{"compound": "hafnium oxide", "space_group": "Pca2_1", "system": "(H_i–Al_Hf) defect complex, charge -2, C1 symmetry, local vibrational mode: the 3rd highest of 3", "method": "r2SCAN", "mode kinetic energy fraction on the defect H": 0.94, "squared amplitude of the normalised mass-weighted eigenvector on one O atom at a distance of 2.27 Å from the defect H": 0.03}
{"compound": "silicon", "system": "(F_i–Ge_Si) defect complex, charge +1, C1 but nearly Cs symmetry, local vibrational mode: the only one, an asymmetric Si-F-Si stretch", "method": "r2SCAN", "mode kinetic energy fraction on the defect F": 0.81, "kinetic energy fraction of the mode localized on the larger contributor of the 2 Si neighbors at 1.75 Å from the defect F": 0.08, "kinetic energy fraction of the mode localized on the smaller contributor of the 2 Si neighbors at 1.75 Å from the defect F": 0.07, "tilt of the defect F atom's oscillation direction away from ⟨111⟩ [degrees]": 1}